Simulation summary

| Compound | System | Theory | Remark | Result |
|---|---|---|---|---|
| thermal ALD of CoSi2 on Si-terminated CoSi2(111) from Co(CH2CHCH2)(CO)3, then SiCl4, then H2 | doses: 10 Pa for 2 s then 100 Pa for 10 s then 100 Pa for 10 s, with 5 s purges | a mean-field microkinetic model on RPBE//rev-vdW-DF2 (worse than guessing on published processes) | this model missed its lab check; growth from the precursor alone may be false; the model has no sink for the precursor's carbon, so any that stays limits growth; no growth of CoSi2; that may be false, as this functional puts deposition too far uphill | net Co growth per cycle (100 °C) 0.00 atoms/nm²; net Si growth per cycle (100 °C) 0.00 atoms/nm²; net Co growth per cycle (200 °C) 0.00 atoms/nm²; net Si growth per cycle (200 °C) 0.00 atoms/nm²; net Co growth per cycle (300 °C) 0.00 atoms/nm²; net Si growth per cycle (300 °C) 0.00 atoms/nm² |
| thermal ALD of CoSi on Co/Si-terminated CoSi(100) using Co(CO)₃(NO) and then Si₂H₆ | doses: 10 Pa for 2 s then 100 Pa for 10 s, with 5 s purges | a mean-field microkinetic model on RPBE//rev-vdW-DF2 (worse than guessing on published processes) | this model missed its lab check; growth from the precursor alone may be false; the model has no sink for the precursor's carbon, so any that stays limits growth; saturation is unsure, as dense layers rebuild the surface; self-limited growth, off the film's composition, with solid SiO2 favoured; growth that counts as self-limited may still rise with the dose | net Co growth per cycle (300 °C) 0.79 atoms/nm²; net Si growth per cycle (300 °C) 1.6 atoms/nm²; net Co growth per cycle (400 °C) 0.80 atoms/nm²; net Si growth per cycle (400 °C) 1.6 atoms/nm² |